[HSE03] HfPtS4 in P2/m, (100) biaxial strain, ε = -0.75%: computed bandgap = 1.21 eV
[DFT (r2SCAN)] ordered Ta0.5Nb0.5O2 in Cmmm, at 10 GPa: density of states within about 0.2 eV of the Fermi energy = 0.432 states/eV per atom
[PBE+U] Cu2NiI6O18 in P-1: cell volume per atom = 19.1 Å³ per atom
[PET-OMat-S (machine-learned potential)] AuPdCo2Ge4 in Pm (remark: without LO-TO splitting): top zone-centre optical mode = 263 cm-1